Simulation summary

1. gas-phase reaction SiCl3(OtBu) → SiCl3(OH) + Me2C=CH2: transition-state theory on r²SCAN-D4//PBE0-D3(BJ) (remark: not checked against measurements) log10 of the high-pressure-limit rate constant in s⁻¹ at 200 °C -4.9, log10 of the high-pressure-limit rate constant in s⁻¹ at 300 °C -1.6, log10 of the high-pressure-limit rate constant in s⁻¹ at 400 °C 0.7
2. self-trapped holes (a peroxide at charge +2) in amorphous InGaZnO4 (cooled at 3 K/ps), on atoms within a few Å of an O site at the top of the valence band, originally bonded to Ga at 1.80 Å, Zn at 1.91 Å, Zn at 1.98 Å: DD-PBE0 (remark: a learned potential made the glass; not checked against measurements, and a related check on crystals missed; one site in one model) (2+/0) thermodynamic transition level below the conduction band edge 2.28 eV, (2+/0) thermodynamic transition level above the valence band edge 1.30 eV